At the MACE-MPA-0 (machine-learned potential) level, CuInSn<sub>2</sub>O<sub>6</sub> [#146] (uniaxial strain ∥ [11-20]: +2%) shows a strain energy per atom of 2.604 meV/atom and a uniaxial tensile stress (negative in compression) of 3.300 GPa.
According to PET-OMat-S (machine-learned potential), Hg2Ge2PAs3 [C2] (under biaxial strain of +1% in the (001) plane, other dimensions fixed) has a strain energy per atom of 2.038 meV/atom and an average in-plane stress (tensile positive) of 1.221 GPa.
At the DFT-r2SCAN level, La<sub>12</sub>PdAuIn<sub>4</sub> [#189] (-1.5% biaxial strain parallel to (0001)) (remark: doubtful) shows a strain energy per atom of 2.362 meV/atom.
According to DFT-r2SCAN, Ir<sub>6</sub>NiRu [#65] (+2.4% biaxial (001) strain at constant perpendicular cell length) has a strain energy per atom of 38.72 meV/atom and an average in-plane stress (tensile positive) of 17.75 GPa.